Computed values

1. Cl diffusion along the Σ3 (110) twist grain boundary in bcc Mo: RPBE (remark: the same calculation in r2SCAN missed its lab check) energy barrier for migration along [1-12] of the pair formed by Cl on a Mo site and a Mo vacancy 1.72 eV, energy barrier for migration along [1-1-1] of the pair formed by Cl on a Mo site and a Mo vacancy 1.44 eV, Em of the Cl interstitial/interstitialcy along [1-12] 1.16 eV, Em of the Cl interstitial/interstitialcy along [1-1-1] 1.17 eV